Calculated properties

B2 IrAl in Pm-3m; PW91 (remark: doubtful); D(E) averaged from about 0.2 eV below to about 0.2 eV above EF 0.267 states/eV per atom
TiTaSiGe in Pmn21; PBE; a 3.489 Å; b-axis length 7.779 Å; c 4.774 Å; mass density 8.446 g/cc; ⟨dNN⟩ 2.600 Å; separation of the closest pair of atoms 2.548 Å
N3 V1 Zr2 in P-3m1; PBE (remark: doubtful: it includes the strain energy of another functional's geometry); formation energy -1.42 eV/atom
Al5 Ga1 In2 O12 in P1; PBE; mean Al–neighbor distance (4 nearest neighbors) 1.827 Å
Ni1 Pd1 Si2 in Pmn21, (010) slab, t_film = 21.5 Å; PBEsol; ⟨dNN⟩ 2.331 Å; geometric slab thickness excluding atomic radii 20.28 Å; separation of the closest pair of atoms 2.253 Å
C4 Hf1 Nb2 Ti1 in C2/m, (010) slab, t_film = 7.9 Å; PBEsol; electron work function 3.79 eV
wurtzite AlN in P63mc; r2SCAN+D4; computed min. direct gap 4.968 eV [expt.: band gap = 6.0 eV (hexagonal)]
Au3 Cd1 P6 in C2; PBEsol; mean atomic volume 19.1 Å³/atom
rhombohedral BiI3, ultrathin sheet, 1-layer; PET-OMAD-S+D3(BJ) (machine-learned potential); formation energy -0.70 eV/atom
Cr1 O4 Ta1 in Pmn21, (100) slab, t_film = 9.1 Å; HSE06; E_vac − E_CBM 3.87 eV
monoclinic CuF2, (010) slab, t_film = 4.6 Å; PET-MAD-S 1.6 (machine-learned potential); surface energy per unit area 0.87 J/m^2
LiNiAl2 in Fm-3m; AM05; D(E) averaged from about 0.4 eV below to about 0.4 eV above EF 0.249 states/eV per atom